First-principles data

We ran r2SCAN+SOC on hole-type charge carriers in monoclinic Mg2ZnTe3 (No. 9) and found that its Seebeck coefficient S at T = 300 K and doping concentration 1e+18 cm⁻³ is 518 μV/K, its Seebeck coefficient S at T = 300 K and doping concentration 1e+19 cm⁻³ is 323 μV/K, its Seebeck coefficient S at T = 300 K and doping concentration 1e+20 cm⁻³ is 145 μV/K and its Seebeck coefficient S at T = 300 K and doping concentration 1e+21 cm⁻³ is 42 μV/K.
We ran r2SCAN+SOC on holes in Ca2GeS3 (Immm) and found that its Seebeck coefficient S at T = 300 K and doping concentration 1e+18 cm⁻³ is 626 μV/K, its Seebeck coefficient S at T = 300 K and doping concentration 1e+19 cm⁻³ is 428 μV/K, its Seebeck coefficient S at T = 300 K and doping concentration 1e+20 cm⁻³ is 234 μV/K and its Seebeck coefficient S at T = 300 K and doping concentration 1e+21 cm⁻³ is 69 μV/K.
When holes in Ca4ZnO5 (I4) is calculated with r2SCAN+SOC, the Seebeck coefficient S at T = 300 K and doping concentration 1e+18 cm⁻³ is 789 μV/K, the Seebeck coefficient S at T = 300 K and doping concentration 1e+19 cm⁻³ is 590 μV/K, the Seebeck coefficient S at T = 300 K and doping concentration 1e+20 cm⁻³ is 392 μV/K and the Seebeck coefficient S at T = 300 K and doping concentration 1e+21 cm⁻³ is 192 μV/K.
When holes in BaLaCuTeS2 (Cmcm) is calculated with r2SCAN+SOC (remark: The undoped crystal's own electrons and holes change the coefficient by 10 μV/K or more up to 10¹⁸ per cm³ at 900 K, and the second set's often at heavier doping and lower temperature too. Those values hang on the gap, and on giving electrons and holes the same relaxation time. r2SCAN usually makes a gap too narrow. HSE06 gives these bands a gap of 1.60 eV), the Seebeck coefficient S at T = 300 K and doping concentration 1e+18 cm⁻³ is 542 μV/K, the Seebeck coefficient S at T = 300 K and doping concentration 1e+19 cm⁻³ is 346 μV/K, the Seebeck coefficient S at T = 300 K and doping concentration 1e+20 cm⁻³ is 159 μV/K and the Seebeck coefficient S at T = 300 K and doping concentration 1e+21 cm⁻³ is 28 μV/K.
When hole-type charge carriers in tetragonal Zn5TeSe4 (No. 119) is calculated with HSE06+SOC, the Seebeck coefficient S at T = 300 K and doping concentration 1e+18 cm⁻³ is 414 μV/K, the Seebeck coefficient S at T = 300 K and doping concentration 1e+19 cm⁻³ is 230 μV/K, the Seebeck coefficient S at T = 300 K and doping concentration 1e+20 cm⁻³ is 105 μV/K and the Seebeck coefficient S at T = 300 K and doping concentration 1e+21 cm⁻³ is 67 μV/K.
When hole-type charge carriers in monoclinic BiTeO4 (No. 5) is calculated with HSE06+SOC, the Seebeck coefficient S at T = 300 K and doping concentration 1e+18 cm⁻³ is 638 μV/K, the Seebeck coefficient S at T = 300 K and doping concentration 1e+19 cm⁻³ is 440 μV/K, the Seebeck coefficient S at T = 300 K and doping concentration 1e+20 cm⁻³ is 245 μV/K and the Seebeck coefficient S at T = 300 K and doping concentration 1e+21 cm⁻³ is 74 μV/K.
When hole-type charge carriers in β-ZrI2 is calculated with HSE06+SOC, the Seebeck coefficient S at T = 300 K and doping concentration 1e+18 cm⁻³ is 524 μV/K, the Seebeck coefficient S at T = 300 K and doping concentration 1e+19 cm⁻³ is 328 μV/K, the Seebeck coefficient S at T = 300 K and doping concentration 1e+20 cm⁻³ is 155 μV/K and the Seebeck coefficient S at T = 300 K and doping concentration 1e+21 cm⁻³ is 66 μV/K.
When electrons in the conduction band of monoclinic Rb2SiS3 (No. 12) is calculated with r2SCAN+SOC, the Seebeck coefficient S at T = 300 K and doping concentration 1e+18 cm⁻³ is -511 μV/K, the Seebeck coefficient S at T = 300 K and doping concentration 1e+19 cm⁻³ is -315 μV/K, the Seebeck coefficient S at T = 300 K and doping concentration 1e+20 cm⁻³ is -136 μV/K and the Seebeck coefficient S at T = 300 K and doping concentration 1e+21 cm⁻³ is -34 μV/K.
When electrons in the conduction band of triclinic ZnS2O7 (No. 2) is calculated with r2SCAN+SOC, the Seebeck coefficient S at T = 300 K and doping concentration 1e+18 cm⁻³ is -418 μV/K, the Seebeck coefficient S at T = 300 K and doping concentration 1e+19 cm⁻³ is -226 μV/K and the Seebeck coefficient S at T = 300 K and doping concentration 1e+20 cm⁻³ is -75 μV/K.
When holes in Sr2ZnTeO6 (C2/m) is calculated with HSE06+SOC, the Seebeck coefficient S at T = 300 K and doping concentration 1e+18 cm⁻³ is 711 μV/K, the Seebeck coefficient S at T = 300 K and doping concentration 1e+19 cm⁻³ is 513 μV/K, the Seebeck coefficient S at T = 300 K and doping concentration 1e+20 cm⁻³ is 317 μV/K and the Seebeck coefficient S at T = 300 K and doping concentration 1e+21 cm⁻³ is 137 μV/K.
When hole-type charge carriers in monoclinic Ba2Sr3CaMg2Si4O16 (No. 6) is calculated with HSE06+SOC, the Seebeck coefficient S at T = 300 K and doping concentration 1e+18 cm⁻³ is 741 μV/K, the Seebeck coefficient S at T = 300 K and doping concentration 1e+19 cm⁻³ is 543 μV/K, the Seebeck coefficient S at T = 300 K and doping concentration 1e+20 cm⁻³ is 347 μV/K and the Seebeck coefficient S at T = 300 K and doping concentration 1e+21 cm⁻³ is 167 μV/K.
We ran r2SCAN+SOC on electrons in the conduction band of orthorhombic Li4Ba3Sb4 (No. 71) (remark: The undoped crystal's own electrons and holes change the coefficient by 10 μV/K or more up to 10²⁰ per cm³ at 300 K, up to 10²⁰ at 600 K and up to 10²⁰ at 900 K, and the second set's often at heavier doping and lower temperature too. Those values, of which some even have their sign reversed, hang on the overlap, and on giving electrons and holes the same relaxation time. r2SCAN can close a real gap. HSE06 gives these bands a gap of 0.02 eV) and found that its Seebeck coefficient S at T = 300 K and doping concentration 1e+18 cm⁻³ is 2 μV/K, its Seebeck coefficient S at T = 300 K and doping concentration 1e+19 cm⁻³ is -2 μV/K, its Seebeck coefficient S at T = 300 K and doping concentration 1e+20 cm⁻³ is -31 μV/K and its Seebeck coefficient S at T = 300 K and doping concentration 1e+21 cm⁻³ is -11 μV/K.
We ran HSE06+SOC on electrons in the conduction band of trigonal SrCu2GeS4 (No. 154) and found that its Seebeck coefficient S at T = 300 K and doping concentration 1e+18 cm⁻³ is -506 μV/K, its Seebeck coefficient S at T = 300 K and doping concentration 1e+19 cm⁻³ is -310 μV/K, its Seebeck coefficient S at T = 300 K and doping concentration 1e+20 cm⁻³ is -138 μV/K and its Seebeck coefficient S at T = 300 K and doping concentration 1e+21 cm⁻³ is -35 μV/K.
When electrons in the conduction band of cubic double perovskite Rb2NaBiF6 is calculated with r2SCAN+SOC, the Seebeck coefficient S at T = 300 K and doping concentration 1e+18 cm⁻³ is -677 μV/K, the Seebeck coefficient S at T = 300 K and doping concentration 1e+19 cm⁻³ is -479 μV/K, the Seebeck coefficient S at T = 300 K and doping concentration 1e+20 cm⁻³ is -285 μV/K and the Seebeck coefficient S at T = 300 K and doping concentration 1e+21 cm⁻³ is -118 μV/K.
When hole-type charge carriers in rhombohedral WMoO6 (No. 160) is calculated with r2SCAN+SOC, the Seebeck coefficient S at T = 300 K and doping concentration 1e+18 cm⁻³ is 749 μV/K, the Seebeck coefficient S at T = 300 K and doping concentration 1e+19 cm⁻³ is 551 μV/K, the Seebeck coefficient S at T = 300 K and doping concentration 1e+20 cm⁻³ is 355 μV/K and the Seebeck coefficient S at T = 300 K and doping concentration 1e+21 cm⁻³ is 167 μV/K.
We ran HSE06+SOC on electrons in the conduction band of M'-YTaO4 and found that its Seebeck coefficient S at T = 300 K and doping concentration 1e+18 cm⁻³ is -628 μV/K, its Seebeck coefficient S at T = 300 K and doping concentration 1e+19 cm⁻³ is -430 μV/K, its Seebeck coefficient S at T = 300 K and doping concentration 1e+20 cm⁻³ is -237 μV/K and its Seebeck coefficient S at T = 300 K and doping concentration 1e+21 cm⁻³ is -79 μV/K.
We ran r2SCAN+SOC on holes in BaZnGe (P63/mmc) (remark: The undoped crystal's own electrons and holes change the coefficient by 10 μV/K or more up to 10²¹ per cm³ at 300 K, up to 10²¹ at 600 K and up to 10²¹ at 900 K, and the second set's often at heavier doping and lower temperature too. Those values, of which some even have their sign reversed, hang on the overlap, and on giving electrons and holes the same relaxation time. r2SCAN can close a real gap. HSE06 gives these bands no gap) and found that its Seebeck coefficient S at T = 300 K and doping concentration 1e+18 cm⁻³ is -2 μV/K, its Seebeck coefficient S at T = 300 K and doping concentration 1e+19 cm⁻³ is -2 μV/K, its Seebeck coefficient S at T = 300 K and doping concentration 1e+20 cm⁻³ is -2 μV/K and its Seebeck coefficient S at T = 300 K and doping concentration 1e+21 cm⁻³ is 4 μV/K.
We ran r2SCAN+SOC on holes in BaIrP (P213) (remark: The undoped crystal's own electrons and holes change the coefficient by 10 μV/K or more up to 10²¹ per cm³ at 300 K, up to 10²¹ at 600 K and up to 10²¹ at 900 K, and the second set's often at heavier doping and lower temperature too. Those values, of which some even have their sign reversed, hang on the overlap, and on giving electrons and holes the same relaxation time. r2SCAN can close a real gap. HSE06 gives these bands no gap) and found that its Seebeck coefficient S at T = 300 K and doping concentration 1e+18 cm⁻³ is -1 μV/K, its Seebeck coefficient S at T = 300 K and doping concentration 1e+19 cm⁻³ is -1 μV/K, its Seebeck coefficient S at T = 300 K and doping concentration 1e+20 cm⁻³ is -1 μV/K and its Seebeck coefficient S at T = 300 K and doping concentration 1e+21 cm⁻³ is 2 μV/K.
We ran HSE06+SOC on hole-type charge carriers in hexagonal Ba3SbBO3 (No. 194) and found that its Seebeck coefficient S at T = 300 K and doping concentration 1e+18 cm⁻³ is 644 μV/K, its Seebeck coefficient S at T = 300 K and doping concentration 1e+19 cm⁻³ is 446 μV/K, its Seebeck coefficient S at T = 300 K and doping concentration 1e+20 cm⁻³ is 247 μV/K and its Seebeck coefficient S at T = 300 K and doping concentration 1e+21 cm⁻³ is 54 μV/K.
We ran HSE06+SOC on electrons in the conduction band of rhombohedral Mg3WO6 (No. 148) and found that its Seebeck coefficient S at T = 300 K and doping concentration 1e+18 cm⁻³ is -752 μV/K, its Seebeck coefficient S at T = 300 K and doping concentration 1e+19 cm⁻³ is -554 μV/K, its Seebeck coefficient S at T = 300 K and doping concentration 1e+20 cm⁻³ is -358 μV/K and its Seebeck coefficient S at T = 300 K and doping concentration 1e+21 cm⁻³ is -174 μV/K.
We ran r2SCAN+SOC on hole-type charge carriers in rhombohedral ScInS2 (No. 166) (remark: The undoped crystal's own electrons and holes change the coefficient by 10 μV/K or more up to 10¹⁸ per cm³ at 600 K and up to 10¹⁹ at 900 K, and the second set's often at heavier doping and lower temperature too. Those values hang on the gap, and on giving electrons and holes the same relaxation time. r2SCAN usually makes a gap too narrow. HSE06 gives these bands a gap of 0.82 eV) and found that its Seebeck coefficient S at T = 300 K and doping concentration 1e+18 cm⁻³ is 376 μV/K, its Seebeck coefficient S at T = 300 K and doping concentration 1e+19 cm⁻³ is 188 μV/K and its Seebeck coefficient S at T = 300 K and doping concentration 1e+20 cm⁻³ is 56 μV/K.
When hole-type charge carriers in cubic Ca4P6N12S (No. 217) is calculated with r2SCAN+SOC, the Seebeck coefficient S at T = 300 K and doping concentration 1e+18 cm⁻³ is 710 μV/K, the Seebeck coefficient S at T = 300 K and doping concentration 1e+19 cm⁻³ is 512 μV/K, the Seebeck coefficient S at T = 300 K and doping concentration 1e+20 cm⁻³ is 317 μV/K and the Seebeck coefficient S at T = 300 K and doping concentration 1e+21 cm⁻³ is 143 μV/K.
When electrons in the conduction band of monoclinic Nb2O3 (No. 15) is calculated with HSE06+SOC, the Seebeck coefficient S at T = 300 K and doping concentration 1e+18 cm⁻³ is 1 μV/K, the Seebeck coefficient S at T = 300 K and doping concentration 1e+19 cm⁻³ is 1 μV/K, the Seebeck coefficient S at T = 300 K and doping concentration 1e+20 cm⁻³ is 1 μV/K and the Seebeck coefficient S at T = 300 K and doping concentration 1e+21 cm⁻³ is -2 μV/K.
We ran r2SCAN+SOC on electrons in the conduction band of PbFCl-type CaHCl and found that its Seebeck coefficient S at T = 300 K and doping concentration 1e+18 cm⁻³ is -447 μV/K, its Seebeck coefficient S at T = 300 K and doping concentration 1e+19 cm⁻³ is -253 μV/K, its Seebeck coefficient S at T = 300 K and doping concentration 1e+20 cm⁻³ is -93 μV/K and its Seebeck coefficient S at T = 300 K and doping concentration 1e+21 cm⁻³ is -23 μV/K.
When holes in HgZnSe2 (Cm) is calculated with HSE06+SOC, the Seebeck coefficient S at T = 300 K and doping concentration 1e+18 cm⁻³ is 410 μV/K, the Seebeck coefficient S at T = 300 K and doping concentration 1e+19 cm⁻³ is 227 μV/K, the Seebeck coefficient S at T = 300 K and doping concentration 1e+20 cm⁻³ is 107 μV/K and the Seebeck coefficient S at T = 300 K and doping concentration 1e+21 cm⁻³ is 43 μV/K.
We ran HSE06+SOC on electrons in the conduction band of cubic Cu2MoO4 (No. 227) and found that its Seebeck coefficient S at T = 300 K and doping concentration 1e+18 cm⁻³ is -672 μV/K, its Seebeck coefficient S at T = 300 K and doping concentration 1e+19 cm⁻³ is -475 μV/K, its Seebeck coefficient S at T = 300 K and doping concentration 1e+20 cm⁻³ is -285 μV/K and its Seebeck coefficient S at T = 300 K and doping concentration 1e+21 cm⁻³ is -148 μV/K.
When hole-type charge carriers in triclinic BaCa(O2)2 (No. 2) is calculated with r2SCAN+SOC, the Seebeck coefficient S at T = 300 K and doping concentration 1e+18 cm⁻³ is 665 μV/K, the Seebeck coefficient S at T = 300 K and doping concentration 1e+19 cm⁻³ is 468 μV/K, the Seebeck coefficient S at T = 300 K and doping concentration 1e+20 cm⁻³ is 278 μV/K and the Seebeck coefficient S at T = 300 K and doping concentration 1e+21 cm⁻³ is 127 μV/K.
We ran r2SCAN+SOC on hole-type charge carriers in monoclinic Al4(P2S6)3 (No. 5) and found that its Seebeck coefficient S at T = 300 K and doping concentration 1e+18 cm⁻³ is 634 μV/K, its Seebeck coefficient S at T = 300 K and doping concentration 1e+19 cm⁻³ is 437 μV/K, its Seebeck coefficient S at T = 300 K and doping concentration 1e+20 cm⁻³ is 246 μV/K and its Seebeck coefficient S at T = 300 K and doping concentration 1e+21 cm⁻³ is 98 μV/K.
We ran HSE06+SOC on hole-type charge carriers in triclinic Se2S (No. 1) and found that its Seebeck coefficient S at T = 300 K and doping concentration 1e+18 cm⁻³ is 620 μV/K, its Seebeck coefficient S at T = 300 K and doping concentration 1e+19 cm⁻³ is 423 μV/K, its Seebeck coefficient S at T = 300 K and doping concentration 1e+20 cm⁻³ is 231 μV/K and its Seebeck coefficient S at T = 300 K and doping concentration 1e+21 cm⁻³ is 88 μV/K.
We ran r2SCAN+SOC on electrons in the conduction band of tetragonal Mg6CdZnO8 (No. 123) and found that its Seebeck coefficient S at T = 300 K and doping concentration 1e+18 cm⁻³ is -338 μV/K, its Seebeck coefficient S at T = 300 K and doping concentration 1e+19 cm⁻³ is -156 μV/K and its Seebeck coefficient S at T = 300 K and doping concentration 1e+20 cm⁻³ is -43 μV/K.
When electrons in the conduction band of orthorhombic TiSnO4 (No. 65) is calculated with HSE06+SOC, the Seebeck coefficient S at T = 300 K and doping concentration 1e+18 cm⁻³ is -441 μV/K, the Seebeck coefficient S at T = 300 K and doping concentration 1e+19 cm⁻³ is -248 μV/K, the Seebeck coefficient S at T = 300 K and doping concentration 1e+20 cm⁻³ is -91 μV/K and the Seebeck coefficient S at T = 300 K and doping concentration 1e+21 cm⁻³ is -25 μV/K.
We ran r2SCAN+SOC on electrons in the conduction band of tetragonal Hg4TeSe2S (No. 121) (remark: The undoped crystal's own electrons and holes change the coefficient by 10 μV/K or more up to 10¹⁸ per cm³ at 300 K, up to 10¹⁹ at 600 K and up to 10¹⁹ at 900 K, and the second set's often at heavier doping and lower temperature too. Those values hang on the gap, and on giving electrons and holes the same relaxation time. r2SCAN usually makes a gap too narrow. HSE06 gives these bands a gap of 0.03 eV) and found that its Seebeck coefficient S at T = 300 K and doping concentration 1e+18 cm⁻³ is -75 μV/K, its Seebeck coefficient S at T = 300 K and doping concentration 1e+19 cm⁻³ is -71 μV/K and its Seebeck coefficient S at T = 300 K and doping concentration 1e+20 cm⁻³ is -22 μV/K.